Calculated properties

a free-standing (001) film of 6 cation layers cut from polar orthorhombic (Pca21) HfO2, polar axis c, 1×2 cell, with 2 × (OH⁻ added on the positive face and H⁺ added on the negative face), doped with 2 In for Hf and 1 O vacancy per 52 Å² cell, dopants in the outermost cation layer at the polarization's positive face
functional: LDA on r2SCAN+rVV10 geometries
remark: not checked against measurements; includes a lasting rearrangement of the host
solution energy (taking up bixbyite In2O3 and giving off monoclinic HfO2): -0.032 eV per In